First-principles data

DFT (r2SCAN) gives SnRh2 (P6_3/mmc) a net magnetization of 0.00 μB per atom.
DFT (r2SCAN) gives Be6RuCo (P4/mmm) a net magnetization of 0.00 μB per atom.
r2SCAN+U gives Ba4Fe4O9 (Fmmm) a net magnetization of 0.00 μB per atom.
r2SCAN+rVV10 gives NaAlS2 (Pna21) a net magnetization of 0.00 μB per atom.
HSEsol gives Ag3SrBa2P3 (P-62m) a net magnetization of 0.00 μB per atom.
DFT (r2SCAN) predicts that Ca2Pd4GeAs (Pmn21) has a net magnetization of 0.00 μB per atom.
hybrid DFT (HSE06) gives NaCaRe3O12 (P63/m) a net magnetization of 0.00 μB per atom.
DFT (r2SCAN) predicts that BeW3N6 (Pm) has a net magnetization of 0.00 μB per atom.
DFT (PBE) predicts that Ta7N9 (P-6) has a net magnetization of 0.00 μB per atom.
DFT (PBE) gives Be2Cu7Y4Si7 (P1) a net magnetization of 0.00 μB per atom.
DFT (PBE) predicts that Re3CrHf2 (P6_3/mmc) has a net magnetization of 0.00 μB per atom.
DFT (r2SCAN) gives Rh2ThB2C (I4/mmm) a net magnetization of 0.00 μB per atom.
DFT (r2SCAN) gives NaCu6As2Se (Cm) a net magnetization of 0.00 μB per atom.
DFT (r2SCAN) gives RhCo (Pm-3m) a net magnetization of 1.65 μB per atom.
DFT (r2SCAN) gives AuMoNb2 (Ama2) a net magnetization of 0.00 μB per atom.
r2SCAN+rVV10 gives Fe2Li5N4 (I222) a net magnetization of 0.00 μB per atom.